B4P2AsSb [P-4m2], neutral As vacancy, 32-atom cell, from the pure elements by GGA-PBEsol → formation energy 5.29 eV
VMo2 [Cmcm], neutral V vacancy, 36-atom cell, Mo-rich by MACE-MPA-0 (machine-learned potential) → formation energy 3.21 eV
Sc2Se [P-3m1], neutral Se vacancy, 27-atom cell, Se-rich by r²SCAN → formation energy 4.33 eV
SnSi3 [Pmmn], neutral Si-on-Sn antisite, 32-atom cell, Sn-rich by WC (remark: doubtful: it includes the strain energy of another functional's geometry) → formation energy -0.32 eV
tetragonal La2Mn3ZnGe4 [P-4m2], neutral antisite Ge on the Mn sublattice (Ge_{Mn}) (site 3 of 3), relative to the pure elements, supercell of 30 atoms by PET-OMat-S (machine-learned potential) → formation energy 0.82 eV
Yb5Cu2Cd [I4/mcm], neutral Cd-on-Yb antisite (14-fold site), 32-atom cell, from the pure elements by r²SCAN (remark: doubtful) → formation energy -0.09 eV
trigonal Si3GeSn2 [P3m1], neutral antisite Si on the Sn sublattice (Si_{Sn}) (site 4 of 4), relative to the pure elements, supercell of 36 atoms by GGA-PBEsol → formation energy -0.21 eV
Ir2NiCu2Al3 [Cmm2], neutral H interstitial, 32-atom cell, from the pure elements by r²SCAN → formation energy 0.51 eV
orthorhombic Y5Ni2Sn [Fmmm], neutral vacancy on the Y sublattice (V_{Y}) (14-fold site), relative to the pure elements, supercell of 32 atoms by MACE-MPA-0 (machine-learned potential) → formation energy 1.08 eV
triclinic Hf6Ir5Rh [P-1], neutral antisite Ir on the Hf sublattice (Ir_{Hf}) (site 1 of 3), relative to the pure elements, supercell of 24 atoms by r²SCAN → formation energy 3.05 eV
MoTlOI4 [P1], neutral I-on-Tl antisite, 28-atom cell, from the pure elements by LDA (remark: not the ground state; doubtful: it includes the strain energy of another functional's geometry) → formation energy 0.94 eV
Cd4Zn4Se7Te [P3m1], neutral Se vacancy (site 6 of 7), 48-atom cell, from the pure elements by r²SCAN → formation energy 3.71 eV
monoclinic InAl5As5Sb [Cm], neutral interstitial H atom (H_{i}), relative to the pure elements, supercell of 36 atoms by GGA-PBEsol → formation energy 1.11 eV
In4Se3S, neutral vacancy on the Se sublattice (V_{Se}) (site 3 of 6) in a sheet, relative to the pure elements, supercell of 32 atoms by PBEsol+D3 (remark: doubtful: it includes the strain energy of another functional's geometry) → formation energy 2.22 eV
LaNiAl4Ge2 [R-3m], neutral Ge vacancy, 32-atom cell, from the pure elements by r²SCAN → formation energy 2.21 eV
tetragonal YCoIn5 [P4/mmm], neutral vacancy on the Co sublattice (V_{Co}), relative to the pure elements, supercell of 28 atoms by r²SCAN → formation energy 0.38 eV